Computed values

Crystal, Space group, System, Functional, Result
tetragonal GeO2 (germania), #141, "(001) surface, d_slab = 13.7 Å", PBEsol, mean NN distance 1.884 Å; extent of the slab's atomic coordinates along the surface normal 12.37 Å; min. internuclear distance 1.868 Å
MnP-type nickel monosilicide, #62, "(100) surface, d_slab = 10.3 Å", PBEsol, mean NN distance 2.263 Å; extent of the slab's atomic coordinates along the surface normal 9.319 Å; min. internuclear distance 2.223 Å
orthorhombic HfTiN2, #59, "(001) surface, d_slab = 5.3 Å", PBE, mean NN distance 2.138 Å; extent of the slab's atomic coordinates along the surface normal 3.841 Å; min. internuclear distance 2.135 Å
orthorhombic TaTiO4, #65, "(010) surface, d_slab = 6.8 Å", PBE, mean NN distance 1.955 Å; extent of the slab's atomic coordinates along the surface normal 6.285 Å; min. internuclear distance 1.916 Å
trigonal GaAlP2, #156, "(11-20) surface, d_slab = 11.7 Å", PBE, mean NN distance 2.352 Å; extent of the slab's atomic coordinates along the surface normal 10.06 Å; min. internuclear distance 2.310 Å
Ba3Cd2Sb4, C2/m, "(010) surface, 9.9 Å film", PBE, mean NN distance 3.033 Å; extent of the slab's atomic coordinates along the surface normal 7.840 Å; min. internuclear distance 2.814 Å
Hf4S3TeSe4, -, sheet, PBE, mean NN distance 2.615 Å; z_max − z_min of the atomic positions 3.493 Å; a-axis length 3.744 Å; b lattice parameter 12.96 Å; average distance between Se and its 3 nearest neighbours 2.683 Å; average distance between Te and its 3 nearest neighbours 2.905 Å
tetragonal TaTiC2, #123, "(110) surface, d_slab = 4.4 Å", PBEsol, mean NN distance 2.135 Å; extent of the slab's atomic coordinates along the surface normal 2.264 Å; min. internuclear distance 2.125 Å